Simulation summary

OH-terminated α-cristobalite SiO$_{2}$(101) with 4.9 single Si-OH groups per nm², band of the bend of CH bonded to two C and Hf (mixed with the C-C stretch of CH bonded to two C and Hf; the 2nd highest in wavenumber of 4 such; 6 modes per cell) at the reacting site after the step O-H* + Hf(MeCp)2Me(OMe) → O-Hf(MeCp)2Me* + MeOH, cell covering 1.6 square nanometres; GGA-PBEsol (remark: not checked against measurements; the product may have lower forms; rough, from few k-points); infrared intensity (per cell, summed over both in-plane directions): 33 km/mol